1. Gd3Ni2Hg2 (Cmmm): r2SCAN meta-GGA maximum ρλ over the transport axes 28.6 ×10⁻¹⁶ Ω m²
2. Sr3PdIn3 (C2/m): r2SCAN meta-GGA maximum ρλ over the transport axes 63.7 ×10⁻¹⁶ Ω m²
3. LaZn4Ga2 (Cmmm): r2SCAN meta-GGA maximum ρλ over the transport axes 15.2 ×10⁻¹⁶ Ω m²
4. monoclinic AsGaSc₄Te₂ (P2/m, no. 10): r2SCAN meta-GGA maximum ρλ over the transport axes 53.7 ×10⁻¹⁶ Ω m²
5. trigonal HfPt₃Zn₂ (P3̄m1, no. 164): r2SCAN meta-GGA maximum ρλ over the transport axes 21.1 ×10⁻¹⁶ Ω m²
6. tetragonal Ge₃Sr (I4/mmm, no. 139): r2SCAN meta-GGA maximum ρλ over the transport axes 42.8 ×10⁻¹⁶ Ω m²
7. tetragonal Al₄La (I4/mmm, no. 139): r2SCAN meta-GGA maximum ρλ over the transport axes 15.2 ×10⁻¹⁶ Ω m²
8. orthorhombic IrNbZn (Cmcm, no. 63): r2SCAN meta-GGA maximum ρλ over the transport axes 16.4 ×10⁻¹⁶ Ω m²
9. V5Mn3 (P4/mmm): r2SCAN meta-GGA maximum ρλ over the transport axes 26.2 ×10⁻¹⁶ Ω m², degree of spin polarization of the current 9 %
10. Y6PtAs2S3 (C2/m): r2SCAN meta-GGA maximum ρλ over the transport axes 45.7 ×10⁻¹⁶ Ω m²
11. hexagonal B₂In₅Pt₆ (P6̄2m, no. 189): r2SCAN meta-GGA maximum ρλ over the transport axes 24.3 ×10⁻¹⁶ Ω m²
12. SrMg3Pt2 (C2/m): r2SCAN meta-GGA maximum ρλ over the transport axes 28.9 ×10⁻¹⁶ Ω m²
13. Sc2TiIn3 (Cmmm): r2SCAN meta-GGA maximum ρλ over the transport axes 32.1 ×10⁻¹⁶ Ω m², degree of spin polarization of the current -29 %
14. LaPdGa2Al (I-4m2): r2SCAN meta-GGA maximum ρλ over the transport axes 16.7 ×10⁻¹⁶ Ω m²
15. Y3Ir3In2Sn (Amm2): r2SCAN meta-GGA maximum ρλ over the transport axes 30.3 ×10⁻¹⁶ Ω m²
16. tetragonal Rh₃W₂Zn (P4/mmm, no. 123): r2SCAN meta-GGA maximum ρλ over the transport axes 12.1 ×10⁻¹⁶ Ω m²
17. Zr2NiAl3 (R-3m): r2SCAN meta-GGA maximum ρλ over the transport axes 54.8 ×10⁻¹⁶ Ω m²
18. hexagonal Al₂Co (P6̄2m, no. 189): r2SCAN meta-GGA maximum ρλ over the transport axes 24.1 ×10⁻¹⁶ Ω m²
19. trigonal LaPd₂ScSi₂ (P3̄m1, no. 164): r2SCAN meta-GGA maximum ρλ over the transport axes 18.9 ×10⁻¹⁶ Ω m²
20. monoclinic Pd₂PtSn₄ (C2/m, no. 12): r2SCAN meta-GGA maximum ρλ over the transport axes 22.7 ×10⁻¹⁶ Ω m²
21. monoclinic GaMn₄Ti (C2/m, no. 12): r2SCAN meta-GGA maximum ρλ over the transport axes 26.5 ×10⁻¹⁶ Ω m²
22. monoclinic As₂Ba₂Pt (C2/m, no. 12): r2SCAN+rVV10 maximum ρλ over the transport axes 214 ×10⁻¹⁶ Ω m²
23. orthorhombic AsMgPd₂ (Pnma, no. 62): r2SCAN meta-GGA maximum ρλ over the transport axes 46.3 ×10⁻¹⁶ Ω m²
24. monoclinic Te₃V₂ (P2₁/m, no. 11): r2SCAN meta-GGA maximum ρλ over the transport axes 310 ×10⁻¹⁶ Ω m², degree of spin polarization of the current 71 %
25. HfAs2 (Pnma): r2SCAN meta-GGA maximum ρλ over the transport axes 174 ×10⁻¹⁶ Ω m²
26. hexagonal Se₄TaW (P6̄m2, no. 187): r2SCAN+rVV10 maximum ρλ over the transport axes 373 ×10⁻¹⁶ Ω m², degree of spin polarization of the current -7 %
27. tetragonal AgAu₄Y₅ (P4/mmm, no. 123): r2SCAN meta-GGA maximum ρλ over the transport axes 16.5 ×10⁻¹⁶ Ω m²
28. tetragonal NbRu₃ (I4/mmm, no. 139): r2SCAN meta-GGA maximum ρλ over the transport axes 5.83 ×10⁻¹⁶ Ω m²
29. Ti2RhPtGa2 (P-6m2): r2SCAN meta-GGA maximum ρλ over the transport axes 17.2 ×10⁻¹⁶ Ω m²
30. Bi2Cu2ScO4Se2 (I4/mmm): r2SCAN+rVV10 maximum ρλ over the transport axes 699 ×10⁻¹⁶ Ω m²
31. orthorhombic Ca₂CuMg₂ (Ibam, no. 72): r2SCAN meta-GGA maximum ρλ over the transport axes 21.6 ×10⁻¹⁶ Ω m²
32. orthorhombic AgBi₂Se₅Sn (Cmc2₁, no. 36): r2SCAN+rVV10 maximum ρλ over the transport axes 156 ×10⁻¹⁶ Ω m²